r²SCAN+rVV10 predicts that a C atom (bonded to 2 H and 2 F) of intact adsorbed CH2F2 on amorphous HfO2 surface at a coverage of 6.7 OH per nm² (adsorption density 0.84 nm⁻²) (remark: one small patch, and a learned potential made the glass) has a bond length C-H of 1.09 Å, a shortest bond length C-F of 1.36 Å, a longest bond length C-F of 1.39 Å and a height above the adsorbate-free surface's top heavy atom of -1.1 Å.
r²SCAN+rVV10 gives a C atom (bonded to H, 2 C and Ru; one of 4 alike) of intact adsorbed Ru(EtCp)2 on clean (110) surface of tungsten (adsorption density 0.88 nm⁻²) (remark: partly dissociated, with a bond stretched by over 18%) a bond length C-H of 1.08 Å, a shortest bond length C-C of 1.42 Å, a longest bond length C-C of 1.43 Å, a bond length C-Ru of 2.29 Å and a height above the adsorbate-free surface's top heavy atom of 4.3 Å.
r²SCAN+rVV10 predicts that a C atom (bonded to H, 2 C and Co, and to Rh of the surface) of intact adsorbed CoCp2 on clean (111) surface of rhodium (adsorption density 1.01 nm⁻²) (remark: partly dissociated, with a bond stretched by over 18%; includes a rearrangement of the slab) has a bond length C-H of 1.12 Å, a bond length C-C of 1.49 Å, a bond length C-Co of 2.27 Å, a bond length C-Rh (to the surface) of 2.12 Å and a height above the adsorbate-free surface's top heavy atom of 2.1 Å.
r²SCAN+rVV10 predicts that a C atom (in C6H14O2Ti; bonded to 3 H and C; one of 4 alike) of the adsorbed product of the step O-H* + O-Ti(OiPr)3* → (O)2Ti(OiPr)2* + iPrOH (earlier: Ti(OiPr)4 binds at O-H and loses OiPr as iPrOH) on amorphous InGaZnO4 with 6.9 OH per nm² (coverage 0.86 per nm²) (remark: one small patch, and a learned potential made the glass; the surface is metastable, as it has a lower form; the product may have lower forms) has a bond length C-H of 1.09 Å, a bond length C-C of 1.52 Å and a height above the adsorbate-free surface's top heavy atom of 3.1 Å.
r²SCAN+rVV10 predicts that a C atom (in a molecule with no bond to the surface; bonded to 3 H and C; one of 3 alike) of intact adsorbed tBuNHNH2 on α-cristobalite SiO2(101) with 4.9 single silanols per nm² (coverage 0.61 per nm²) has a bond length C-H of 1.09 Å, a bond length C-C of 1.53 Å and a height above the adsorbate-free surface's top heavy atom of 3.5 Å.
r²SCAN+rVV10 predicts that a C atom (in a molecule with no bond to the surface; bonded to 2 H, N and C; one of 4 alike) of intact adsorbed SiH2(NEt2)2 on hydroxylated α-Al2O3(0001) (15.3 bridging OH/nm²) (adsorption density 0.73 nm⁻²) has a bond length C-H of 1.10 Å, a bond length C-N of 1.46 Å, a bond length C-C of 1.53 Å and a height above the adsorbate-free surface's top heavy atom of 3.1 Å.
r²SCAN+rVV10 predicts that a C atom (in C7H9; bonded to 2 H and 2 C) of the adsorbed product of the step Ru(EtCp)2 → Ru(EtCp)* + EtCp* on Ir(111), with a quarter layer of O in fcc hollows (2×2) (coverage 0.98 per nm²) (remark: the product may have lower forms) has a bond length C-H of 1.10 Å, a shortest bond length C-C of 1.49 Å, a longest bond length C-C of 1.53 Å and a height above the adsorbate-free surface's top heavy atom of 2.3 Å.
r²SCAN+rVV10 gives a C atom (in a molecule with no bond to the surface; bonded to H, 2 C and Pt; one of 4 alike) of intact adsorbed Pt(MeCp)Me3 on bare (110) face of NiAl (adsorption density 1.08 nm⁻²) a bond length C-H of 1.08 Å, a shortest bond length C-C of 1.42 Å, a longest bond length C-C of 1.44 Å, a bond length C-Pt of 2.35 Å and a height above the adsorbate-free surface's top heavy atom of 3.3 Å.
r²SCAN+rVV10 gives a C atom (bonded to H, O and 2 C) of intact adsorbed iPrOH on bare (110) face of InP (adsorption density 0.68 nm⁻²) a bond length C-H of 1.10 Å, a bond length C-O of 1.46 Å, a bond length C-C of 1.51 Å and a height above the adsorbate-free surface's top heavy atom of 2.5 Å.
r²SCAN+rVV10 gives a C atom (bonded to H, N and C; C-N 1.35 Å, C-C 1.38 Å) of intact adsorbed pyridine on AlN(0001), with three F for every four top Al atoms (coverage 1.00 per nm²) (remark: the slab has an unscreened polarization field; a bond of the surface opens) a bond length C-H of 1.08 Å and a height above the adsorbate-free surface's top heavy atom of 1.1 Å.
r²SCAN+rVV10 gives a C atom (bonded to H, O and 2 C) of intact adsorbed AlMe2(OiPr) on clean (111) surface of aluminum (adsorption density 0.91 nm⁻²) a bond length C-H of 1.10 Å, a bond length C-O of 1.46 Å, a bond length C-C of 1.51 Å and a height above the adsorbate-free surface's top heavy atom of 3.2 Å.
r²SCAN+rVV10 predicts that a C atom (bonded to 3 H and Si; one of 2 alike) of intact adsorbed SiH2Me2 on clean (111) surface of copper (adsorption density 1.14 nm⁻²) has a bond length C-H of 1.09 Å, a bond length C-Si of 1.87 Å and a height above the adsorbate-free surface's top heavy atom of 3.2 Å.
r²SCAN+rVV10 gives a C atom (in CH3Ga; bonded to 3 H and Ga) of reacted GaMe3 (split into CH3Ga (on Ta) and 2 × CH3 (on Ta)) on clean (110) surface of tantalum (adsorption density 0.81 nm⁻²) (remark: other products may be lower) a bond length C-H of 1.09 Å, a bond length C-Ga of 1.96 Å and a height above the adsorbate-free surface's top heavy atom of 4.1 Å.
r²SCAN+rVV10 predicts that a C atom (bonded to 3 H and C; one of 6 alike) of intact adsorbed SiH2(NHtBu)2 on clean monoclinic ZrO2(-111) surface (adsorption density 0.75 nm⁻²) has a bond length C-H of 1.09 Å, a bond length C-C of 1.53 Å and a height above the adsorbate-free surface's top heavy atom of 2.6 Å.
r²SCAN+rVV10 predicts that a C atom (in C2H5Zn; bonded to 2 H, C and Zn) of the adsorbed product of the step O-H* + ZnEt2 → O-ZnEt* + C2H6 on ZnO(10-10) (wurtzite), hydroxylated, with 3.0 terminal OH/nm², 3.0 bridging OH/nm² and 3.0 H2O/nm² (adsorption density 0.75 nm⁻²) (remark: the product may have lower forms) has a bond length C-H of 1.10 Å, a bond length C-C of 1.53 Å, a bond length C-Zn of 1.94 Å and a height above the adsorbate-free surface's top heavy atom of 1.9 Å.
r²SCAN+rVV10 gives a C atom (in C5H5Ni; bonded to H and 2 C; one of 3 alike) of the adsorbed product of the step N-H* + NiCp2 → N-Ni(C5H5)* + CpH on β-Si3N4(0001) termination carrying 6.0 NH2 + 6.0 NH per nm² (adsorption density 0.67 nm⁻²) (remark: the product may have lower forms) a bond length C-H of 1.08 Å, a shortest bond length C-C of 1.39 Å, a longest bond length C-C of 1.44 Å and a height above the adsorbate-free surface's top heavy atom of 2.3 Å.
r²SCAN+rVV10 gives a C atom (in C9H21O3Ti; bonded to 3 H and C; one of 6 alike) of the adsorbed product of the step O-H* + Ti(OiPr)4 → O-Ti(OiPr)3* + iPrOH on germanium (100) surface (2×1) whose dimers each carry one hydrogen atom and one OH group, with all the groups on the same side of the row (adsorption density 0.78 nm⁻²) (remark: the product may have lower forms) a bond length C-H of 1.09 Å, a bond length C-C of 1.52 Å and a height above the adsorbate-free surface's top heavy atom of 2.6 Å.
r²SCAN+rVV10 gives a C atom (in C2H3O2; bonded to 3 H and C) of the adsorbed product of the step OH* + AcOH → OAc* + H2O on hydroxylated anatase TiO2 (001) facet with 4.7 singly coordinated OH groups per nm² (adsorption density 0.78 nm⁻²) (remark: the real surface's full reconstruction is left out; the product may have lower forms) a bond length C-H of 1.09 Å, a bond length C-C of 1.49 Å and a height above the adsorbate-free surface's top heavy atom of 1.8 Å.
r²SCAN+rVV10 predicts that a C atom (in C2H5Zn; bonded to 2 H, C and Zn) of the adsorbed product of the step ZnEt2 → ZnEt* + Et* on clean (111) surface of silver (adsorption density 0.87 nm⁻²) (remark: the product may have lower forms) has a bond length C-H of 1.09 Å, a bond length C-C of 1.53 Å, a bond length C-Zn of 1.96 Å and a height above the adsorbate-free surface's top heavy atom of 3.9 Å.
r²SCAN+rVV10 predicts that a C atom (in C8H21HfO4; bonded to 2 H, O and C; C-O 1.41 Å, C-C 1.52 Å; one of 3 alike) of reacted Hf(OEt)4 (turned into C8H21HfO4 (with H from the slab, on Ru)) on Ru(0001), with a full layer of H in fcc hollows (coverage 0.63 per nm²) (remark: other products may be lower) has a bond length C-H of 1.10 Å and a height above the adsorbate-free surface's top heavy atom of 4.1 Å.
r²SCAN+rVV10 gives a C atom (in C2H5Zn; bonded to 3 H and C) of the adsorbed product of the step O-H* + ZnEt2 → O-ZnEt* + C2H6 on hydroxylated hexagonal La2O3(0001) (10.0 OH/nm²) (adsorption density 0.83 nm⁻²) (remark: one of several forms of this termination; the surface is metastable, as it has a lower form; the product may have lower forms) a bond length C-H of 1.10 Å, a bond length C-C of 1.54 Å and a height above the adsorbate-free surface's top heavy atom of 2.9 Å.
r²SCAN+rVV10 gives a C atom (bonded to 3 H and O; one of 4 alike) of intact adsorbed Hf(OMe)4 on a-Si2N2O terminated by NH2 (1.7 nm⁻²), OH (3.4 nm⁻²) and NH (3.4 nm⁻²) (adsorption density 0.85 nm⁻²) (remark: one small patch, and a learned potential made the glass; the surface is metastable, as it has a lower form) a bond length C-H of 1.10 Å, a bond length C-O of 1.41 Å and a height above the adsorbate-free surface's top heavy atom of 1.5 Å.
r²SCAN+rVV10 predicts that a C atom (bonded to 3 H and N; one of 8 alike) of intact adsorbed Hf(NMe2)4 on bixbyite In2O3 exposing an adsorbate-free (111) plane (adsorption density 0.56 nm⁻²) has a bond length C-H of 1.10 Å, a bond length C-N of 1.45 Å and a height above the adsorbate-free surface's top heavy atom of 2.5 Å.
r²SCAN+rVV10 gives a C atom (in CH3; bonded to 3 H, and to Si of the surface) of reacted GaMe3 (split into C2H6BrGa (with Br from the slab, with no bond to the surface) and CH3 (on Si)) on bromine-passivated Si(100)-2×1 surface with a single Br on every dimer atom (adsorption density 0.85 nm⁻²) (remark: other products may be lower) a bond length C-H of 1.09 Å, a bond length C-Si (to the surface) of 1.88 Å and a height above the adsorbate-free surface's top heavy atom of -0.2 Å.